DFT results

We ran DFT-r2SCAN on the lanthanum aluminum telluride LaAlTe₂ (space group Pm, #6) and found that its hole mass (harmonic mean over directions) is 0.176 m_e, its shear modulus (Hill average) is 32.94 GPa, its Young's modulus (Hill average) is 81.16 GPa, its Poisson's ratio (Hill average) is 0.232, its longitudinal speed of sound in a polycrystal is 4.007 km/s and its transverse speed of sound in a polycrystal is 2.367 km/s.
We ran EV93 on YCoBi₂ intermetallic (space group P4/nmm, #129) and found that its density of states within about 0.4 eV of the Fermi level is 0.565 states/eV per atom, its spin polarisation near the Fermi level is -7.58 % and its largest spin moment on one atom is 1.020 μB.
We ran r2SCAN+SOC on ordered Nb₃Te₀.₅S₀.₅ (space group Pm3̄, #200) (superlattice period 1 + 1) and found that its volume is 17.3 Å³/atom.
When Cs₆TeSe₅ (space group P31m, #157) is calculated with WC, the hole mass (harmonic mean over directions) is 1.735 m_e.
When Sr2AlInSn3 (space group C2/m) (2 + 2 superlattice) is calculated with DFT-r2SCAN, the mean distance from In to its 9 nearest neighbours is 3.269 Å and the mean distance from Al to its 9 nearest neighbours is 3.227 Å.
When an ultrathin sheet of Mn₂SSe₂ is calculated with HSE12s, the net magnetic moment is 1.60 μB/atom.
When Mn3Co (space group Pmmn) is calculated with DFT-PBEsol, the lattice constant a is 3.896 Å, the lattice constant b is 4.906 Å, the lattice constant c is 4.245 Å, the density is 9.157 g/cm³, the mean distance to the nearest neighbour is 2.399 Å and the mean distance from Mn to its 12 nearest neighbours is 2.429 Å.
When LaCoGa2Bi (space group P4/mmm) is calculated with HSEsol, the elastic constant C33 is 139.5 GPa, the elastic constant C44 is 24.38 GPa, the Poisson's ratio (Hill average) is 0.330, the longitudinal speed of sound in a polycrystal is 3.822 km/s, the transverse speed of sound in a polycrystal is 1.926 km/s and the elastic Debye temperature is 230.2 K.